Computed values

chalcopyrite CdSiAs<sub>2</sub> / evGW@r2SCAN / calculated electronic band gap 1.52 eV [measured: band gap 1.55 eV (chalcopyrite, 298 K, direct)]
(100) monoclinic LaTl<sub>5</sub>Te<sub>4</sub> surface [C2/m], 9.9 Å thick / HSE06 hybrid DFT / calculated electronic band gap 1.86 eV
pyrochlore Pb<sub>2</sub>Ta<sub>2</sub>O<sub>7</sub> [Fd-3m] / LC-ωPBE / calculated electronic band gap 7.55 eV
orthorhombic ordered InP<sub>0.5</sub>As<sub>0.5</sub> [Pca2<sub>1</sub>] / GAM (remark: doubtful: the gap is so narrow that the bands may be crossed or inverted) / calculated electronic band gap 0.07 eV